Formula	Space group	Theory	Result
AuCu2Zr2	No. 127	DFT (r2SCAN)	intensity reflection coefficient at 450 nm 47 %; intensity reflection coefficient at 550 nm 45 %; intensity reflection coefficient at 633 nm 51 %; intensity reflection coefficient at 650 nm 50 %
NiTeV	No. 164	r2SCAN+rVV10	optical absorption per unit volume of a small spherical particle in water between 400 and 700 nm 13 μm²/μm³; optical absorption per unit volume of a small spherical particle in water between 700 and 1350 nm 4.7 μm²/μm³